Computed values

Within r²SCAN, Mo8IrRuPt4Ni2 (space group Imm2) is found to have a density ρ of 13.91 g/cc, a mean NN distance of 2.713 angstrom, a unit cell dimension a of 5.477 angstrom, a unit-cell parameter b of 8.917 angstrom, a lattice parameter c of 9.577 angstrom and a mean bond length at the Ru site for 12-fold coordination of 2.739 angstrom.

Within HSE06, Cs2PbCl2IBr (space group Fmm2) is found to have a density ρ of 4.057 g/cc, a mean NN distance of 3.182 angstrom, a ⟨dNN⟩ for Br of 2.964 angstrom and a ⟨dNN⟩ for I of 3.269 angstrom.

Within r²SCAN, In2FeCo9N3 (space group P-3m1) is found to have a density ρ of 8.722 g/cc, a mean NN distance of 2.047 angstrom, a unit cell dimension a of 5.368 angstrom, a lattice parameter c of 6.545 angstrom, a mean bond length at the Fe site for 12-fold coordination of 2.640 angstrom and a mean bond length at the In site for 12-fold coordination of 2.701 angstrom.

Within r²SCAN, La2Zn2SiGe (space group C2/m) is found to have a density ρ of 6.174 g/cc, a mean NN distance of 2.708 angstrom, a unit cell dimension a of 19.14 angstrom, a unit-cell parameter b of 4.229 angstrom, a lattice parameter c of 7.328 angstrom and an angle between the a and c axes of the conventional cell of 112.5 degrees.

Within r²SCAN, Ta16AgAu (space group C2/m) is found to have a density ρ of 16.48 g/cc, a mean NN distance of 2.836 angstrom, a unit cell dimension a of 10.28 angstrom, a unit-cell parameter b of 9.683 angstrom, a lattice parameter c of 6.875 angstrom and an angle between the a and c axes of the conventional cell of 109.6 degrees.

Within r²SCAN, ZrNbMo2Cr4C4 (space group I4mm) is found to have a density ρ of 7.603 g/cc, a mean NN distance of 2.009 angstrom, a unit cell dimension a of 4.413 angstrom, a lattice parameter c of 14.18 angstrom, a mean bond length at the Nb site for 5-fold coordination of 2.197 angstrom and a mean bond length at the Zr site for 5-fold coordination of 2.212 angstrom.

Within r²SCAN, Zr5Ni3 (space group P-4m2) is found to have a density ρ of 7.377 g/cc, a mean NN distance of 2.641 angstrom, a unit cell dimension a of 5.277 angstrom, a lattice parameter c of 5.110 angstrom and a mean bond length at the Ni site for 2-fold coordination of 2.723 angstrom.

Ba2SiGeTe6 (space group P1) was studied in PBEsol, where its density ρ equals 5.372 g/cc, its mean NN distance equals 2.724 angstrom, its unit cell dimension a equals 5.673 angstrom, its unit-cell parameter b equals 7.802 angstrom, its lattice parameter c equals 8.091 angstrom and its mean bond length at the Si site for 4-fold coordination equals 2.527 angstrom.